Calculations on an O atom (bonded to 1 In, 1 Ga and 1 Zn; 2.90 Å from the defect) at an O vacancy holding two H (charge 0; as two H on metals; the missing O was bonded to 1 In, 1 Ga and 1 Zn; nearest metals Ga at 1.7 Å, Zn at 2.1 Å, In at 2.2 Å, Zn at 3.4 Å and Ga at 3.5 Å) in amorphous multicomponent oxide with In, Ga and Zn cations in a mole ratio of 2:1:2 with LAK on r²SCAN geometries (remark: such values missed their lab check; a learned potential made the glass) yield a C_Q (e²qQ/h) of ¹⁷O of 4.14 MHz. With DD-PBE0 on HSE06 geometries, we obtain for an iron substitutional on magnesium (FeMg) in rock-salt magnesium oxide (charge -1, spin 3/2, about D2h symmetry, nucleus: O with 5 Mg at 2.00 to 2.08 Å and 1 Fe at 2.23 Å, 2.23 Å from the atom with the most spin, mean of 4 alike) (remark: the sign means little, as η is near 1) a nuclear quadrupole coupling constant of ¹⁷O of -0.23 MHz. Calculations on Mn substituting for W at the coincidence interface of tetragonal WSi2(110) with Si-terminated 3C-SiC(111) (one solute atom per 0.71 nm², matched at 4:9 surface cells, rotated by 0.2°, SiC strained by -1.7% and -2.5%) with DFT-r2SCAN (remark: not checked against measurements; an idealized interface, with no sites tried inside the SiC) yield a free surface segregation energy, bulk WSi2 substitutional site → WSi2 fracture surface (negative when surface-bound) of -1.49 eV. With r²SCAN on rescaled PBEsol geometries, we obtain for a suspended (0001)-oriented film, 1.19 nm in thickness, of cobalt (P63/mmc) (thickness: 6 atomic layers, adsorbate: N (ordered, top side only), coverage: 9.6 atoms/nm²) (remark: not checked against measurements) an adsorption energy per N atom relative to ½ N2 (negative = bound, no ZPE) of 0.30 eV. Calculations on an O atom (bonded to 1 In, 1 Ga and 1 Zn at 1.83 to 2.08 Å) in amorphous multicomponent oxide with In, Ga and Zn cations in a mole ratio of 1:4:1 (melt-quench model no. 8, without defects) with HSE06 on r²SCAN geometries (remark: such values missed their lab check; a learned potential made the glass) yield a C_Q (e²qQ/h) of ¹⁷O of 5.89 MHz. With DFT-r2SCAN, we obtain for the hydrogen–aluminum complex (H_i–Al_Si) in zircon-type hafnium silicate (charge 0, atom: O with 1 Al at 1.71 Å and 2 Hf at 2.03 to 2.19 Å, 1.7 Å from the defect) an O Bader charge q (ground state) of -1.43 e and a Δq_Bader(O) relative to the pristine bulk of 0.05 e. With harmonic transition-state theory on optB88-vdW//rev-vdW-DF2, we obtain for BH3* dissociation into BH2* + H* on the Ir(111) surface at an acac coverage of 3.1 nm⁻² (1.61 nm² cell, acac: acetylacetonate) (remark: the same calculation in rev-vdW-DF2 missed its lab check on clean surfaces' barriers; the layer has a lower arrangement that the search missed; the search may have missed a lower arrangement of the layer; any barrier to entering the layer is left out; no saddle was found on the path; further bonds break past the saddle) a log10 of the probability of reaction per impinging gas molecule at 300 °C, provided the layer does not block it of 0.0. Calculations on rhodium deposition on rhodium (211) via thermal ALD half-cycles of Rh(acac)(1,5-cod) and H2O (doses: 10 Pa for 2 s then 100 Pa for 10 s, with 5 s purges, acac: acetylacetonate, cod: 1,5-cyclooctadiene) with a mean-field microkinetic model on r²SCAN+rVV10//rev-vdW-DF2 (worse than guessing on published processes) (remark: this model missed its lab check; every site acts as a step edge in the model; the precursor already loosens a ligand as it lands; the model has no sink for the precursor's carbon, so any that stays limits growth; the slab's lower magnetic state isn't used) yield a lower limit of the ALD temperature window (scanned from 50 to 400 °C) of 250 °C. With DD-PBE0 on HSE06 geometries, we obtain for a silver substitutional on silicon (AgSi) in 4H-silicon carbide (P63mc) (4H polytype, charge +1, spin 1, on the hexagonal site of Si, about C1 symmetry, nucleus: Si with 4 C at 1.85 to 1.89 Å, 1.85 Å from the atom with the most spin) a spin-up minus spin-down electron count in the atom's Voronoi cell of 0.012 electrons. Calculations on adsorbed CH3CHCH2N(CH3)CH3 → adsorbed CH3N(CH3)CH2CHCH2 + adsorbed H on θ-CuAl2(101) with Al/Cu termination with r²SCAN+rVV10//rev-vdW-DF2 (remark: the same calculation in rev-vdW-DF2 missed its lab check) yield a transition-state energy relative to the adsorbed reactant of 1.52 eV. With LAK ΔSCF on r²SCAN geometries, we obtain for a Ga atom (neighbours O at 1.82, 1.88, 1.91 and 1.92 Å; nearest metal Ga at 2.99 Å; 2.25 Å from the defect) at an O vacancy (charge +2; the missing O was bonded to 3 Ga; nearest metals Ga at 2.0 Å, Ga at 2.1 Å, Ga at 2.2 Å, In at 3.2 Å and Ga at 3.7 Å) in amorphous In-Ga oxide (In:Ga = 1:2) (remark: not checked against measurements; a learned potential made the glass; includes a lasting rearrangement of the glass; without the cell's charged background, about 0.2 eV higher per unit of positive charge) a XPS chemical shift ΔE_b of the Ga 2p level relative to its mean in the defect-free film of 0.89 eV. With r²SCAN on HSE06 geometries, we obtain for a rhenium substitutional on titanium (ReTi) in antiferrodistortive STO (charge +2, spin 1/2, about C1 symmetry, nucleus: Re with 6 O at 1.84 to 1.96 Å, part of the defect and with the most spin) (remark: some of the distortion may be the host's own) a spin-up minus spin-down electron count in the atom's Voronoi cell of 0.597 electrons. Calculations on a tantalum interstitial (Ta_i) in alpha-aluminum oxide (charge +1, spin 1, about S6 symmetry, nucleus: Al with 6 O at 1.85 to 1.98 Å, 5.15 Å from the atom with the most spin, mean of 6 alike) with PBEsol on HSE06 geometries yield a ²⁷Al C_Q of 2.27 MHz and a spin-up minus spin-down electron count in the atom's Voronoi cell of 0.001 electrons. With r²SCAN+rVV10//rev-vdW-DF2, we obtain for the step in which adsorbed cyclo[CH(CH3)CH2CH2CH2CH2] gives up H to the Al-terminated ZrAl3(110) surface of the D0_23 phase, leaving cyclo[C(CH3)CH2CH2CH2CH2]* (remark: the same calculation in rev-vdW-DF2 missed its lab check) a transition-state energy relative to the adsorbed reactant of 1.44 eV and an E_TS − E(gas-phase reactant) of 0.98 eV. Calculations on B trapped at a vacancy of W in WC (P-6m2) with DFT-r2SCAN (remark: not checked against measurements) yield a common logarithm of the vacancy content per matrix atom that puts half of the B in B–vacancy complexes at 100 °C of -26.4, a common logarithm of the vacancy content per matrix atom that puts half of the B in B–vacancy complexes at 400 °C of -15.3 and a common logarithm of the vacancy content per matrix atom that puts half of the B in B–vacancy complexes at 800 °C of -10.1. With HSE06 ΔSCF on r²SCAN+rVV10 geometries, we obtain for an N atom (bonded to 2 C and Hf) of intact adsorbed Hf(NMe2)4 on AlN(10-10) slab with each top Al terminated by a single NH2 and each top N by a single H (surface coverage 1.08 nm⁻²) (remark: its lab check passed, but had no case like this) a binding energy E_b of the nitrogen 1s level with respect to the vacuum level of the surface without adsorbates (calibrated to one measured line) of 401.26 eV and an E_B(N 1s) − E_B(substrate N 1s) of 0.32 eV. With ωB97M-V//ωB97X-D3(BJ), we obtain for the process e⁻ + ZrCl3(NiPr2) → ZrCl3 + NiPr2⁻ (dissociative attachment, gas phase) (remark: not checked against measurements) a thermochemical threshold E_th(0 K) of 3.21 eV. Calculations on the reaction O-H* + O-PCl2* → (O)2PCl* + HCl (later ligand exchange; following O-H* + PCl3 → O-PCl2* + HCl; the grafted P is bonded to one O of the surface) on amorphous SiO2 with 4.1 OH per nm² (1.45 nm² cell) with rev-vdW-DF2//r²SCAN+rVV10 (remark: r2SCAN+rVV10 missed its lab check on barriers; one patch of a glass that a learned potential made) yield a ΔE‡ of 1.03 eV and an activation energy of the reverse reaction starting from the adsorbed products of 1.02 eV. With binary-encounter-Bethe (BEB) theory on G0W0 levels//ωB97X-D3(BJ), we obtain for gaseous GaMe2 (name: dimethylgallium) (remark: this method missed its lab check) a maximum total electron-impact ionization cross section of 10.3 Å². Calculations on a bromine interstitial (Br_i) in rhodium silicide (Pnma) (ground-state site, kick-out geometry with Br on the Si site, Br neighbors: 6 Rh and 4 Si, matrix Si shifted off-lattice) with DFT-r2SCAN yield a Br LVM energy (lowest of 3 modes, fixed host) of 20 meV, a ħω_2 of Br in the frozen host (ω_1 ≤ ω_2 ≤ ω_3) of 23 meV and a highest vibrational mode energy ħω of Br (host atoms fixed) of 24 meV. With HSE06 (partly with r²SCAN force constants) + T-matrix and Boltzmann transport, we obtain for interstitial Al in zinc-blende BP (F-43m) (charge +2, 1 unpaired electron, no free-carrier scattering, 1e20 defects/cm³) (remark: the same calculation in r2SCAN missed its lab check on dopants that give free carriers; leaves out scattering by the defect's spin or reorientation; from a small supercell, whose images affect the defect strongly; the force constants are rough) a suppression of the phonon thermal conductivity at 300 K of 56 % and a thermal resistivity increment ΔW (300 K) of 2.4 m K/kW. With r²SCAN+rVV10, we obtain for the reaction O-H* + O-Ti(NEt2)3* → (O)2Ti(NEt2)2* + HNEt2 (later ligand exchange; following O-H* + Ti(NEt2)4 → O-Ti(NEt2)3* + HNEt2; the grafted Ti is bonded to one O of the surface) on hydroxylated anatase TiO2(001) surface with a terminal OH density of 4.7 nm⁻² (A = 1.28 nm² per surface cell) (remark: not checked against measurements; may be largely strain) a reaction energy with products at infinite separation of -0.04 eV, an E_rxn, adsorbed final state, no desorption of -0.31 eV and a desorption energy of the gas-phase product of 0.27 eV. With r²SCAN on HSE06 geometries, we obtain for the zinc–zinc complex (ZnGa–ZnGa) in cubic gallium phosphide (charge -1, spin 1/2, about C2v symmetry, nucleus: Ga with 4 P at 2.36 to 2.38 Å, 5.91 Å from the atom with the most spin, mean of 2 alike) (remark: probably depends on the cell's size) a spin-up minus spin-down electron count in the atom's Voronoi cell of 0.009 electrons. Calculations on N trapped at a vacancy of Ni in Ni2Al3 (P-3m1) with RPBE on rescaled r²SCAN geometries (remark: not checked against measurements; the lowest interstitial has a host atom off its site, which may take a high barrier to reach; in the undisturbed crystal it would dissolve less, bind to vacancies more strongly and perhaps move faster) yield a common logarithm of the vacancy content per matrix atom that puts half of the N in N–vacancy complexes at 100 °C of -14.2, a common logarithm of the vacancy content per matrix atom that puts half of the N in N–vacancy complexes at 400 °C of -7.6 and a common logarithm of the vacancy content per matrix atom that puts half of the N in N–vacancy complexes at 800 °C of -4.5. With ωB97M-V/SMD//B3LYP-D4 with no outer waters, we obtain for [Ba(C2H3O2)(H2O)8]+ (solvent: water) (tricapped trigonal prismatic, singlet, ligand bound by 1 carboxyl O; ligand, in any protonation state: acetate) a Ba–O(carboxyl) Wiberg bond index of 0.06, a lowest Ba–O(H2O) WBI of 0.03 and a highest Wiberg bond index (WBI) between Ba and a coordinated water molecule of 0.04. Calculations on a Si dangling bond (backed by three Si) with added S near the interface of HfO2 on Si(001) (0.6 Å into the Si from interface 1, the upper (001) face of Si against HfO2) with HISS (remark: one site in one model; a nearby site is lower; a lower state of another sort isn't counted; the site was built around H, so may be tight; a lower structure may be missing; the passivant also bonds to other atoms; the defect moves or rebonds away from this site; not checked against measurements) yield a binding energy E_b with respect to a free S atom (E_F at the Si VBM, E_b > 0 if bound) of 3.77 eV. Calculations on a germanium monovacancy near the interface of Al2O3 with the (001) face of germanium (7.6 Å into the germanium beneath its Al2O3-covered top (001) surface (interface 1), position bonded to 4 Ge) with DFT-HSE06 (remark: one site in one model) yield an integrated spin density in charge state 0 of 0.00 Bohr magnetons and a shortest Ge-Ge distance across the vacancy in charge state 0 of 3.13 Å. Calculations on the second transition state in the aqueous cleavage of the Si-C bond of Si(OH)2F-CH2SiH3 (a cluster model of SiC or SiCO) by F⁻ with NH4⁺ (3 further explicit waters, etchant at 1 mol/L, its parts already together, associative path; at this point: Si-C breaks and H transfer) with B3LYP-D4/C-PCM yield an internuclear distance of the scissile Si–C bond to the leaving group of 2.766 Å and an imaginary frequency (absolute value) of 433 cm-1. With ωB97M-V//ωB97X-D3(BJ), we obtain for the gas-phase protolysis WO2Cl2 + PH3 → WO2(PH2)Cl + HCl (remark: this method missed its lab check on activation energies) an activation enthalpy ΔH‡ at 298 K for the singlet pathway from isolated reactants of 121.7 kJ/mol. With r²SCAN+rVV10, we obtain for the reaction SiH2* → SiH* + H* (further dissociation; following SiH4 → SiH3* + H* and then SiH3* → SiH2* + H*; the grafted Si is bonded to three Cu of the surface) on clean Cu(111) (A = 0.88 nm² per surface cell) (remark: not checked against measurements) a ΔE‡ of 0.18 eV and a backward reaction barrier of 0.21 eV. With DFT-r2SCAN, we obtain for a Zn atom (bonded to 3 O; to 4 O without the defect; 3.63 Å from the defect) at interstitial H (charge -1; as a hydroxyl; nearest metals Ga at 2.6 Å, Ga at 2.7 Å, In at 2.7 Å, In at 2.8 Å and In at 3.2 Å) in amorphous multicomponent oxide with In, Ga and Zn cations in a mole ratio of 3:1:1 (remark: not checked against measurements; a learned potential made the glass; metals trap two of the electrons, and in HSE06 such forms are almost never as stable as charge +1; without the cell's charged background, about 0.2 eV higher per unit of positive charge; with the core hole its sign may differ) an initial-state Zn 1s core-level binding energy shift relative to the Zn average in the defect-free film of 0.43 eV and an initial-state contribution to the Zn 1s binding energy shift, referenced to the same atom with no defect present of 0.92 eV. Calculations on interstitial H near the interface of GeO2 on Ge(110) (4.8 Å into the amorphous GeO2 from interface 2, bonded to 1 O at charge +1, bonded to 1 O at charge -1) with DFT-HSE06 (remark: one site in one model; the H stays a proton, with its electrons on the stack's own atoms; its depth differs with its charge) yield an integrated spin density in charge state -1 of 0.00 Bohr magnetons, a shortest bond length of the H atom, to O, charge state -1 of 0.981 Å and a partial charge of the hydrogen atom from intrinsic atomic orbitals, charge state -1 of 0.32 e.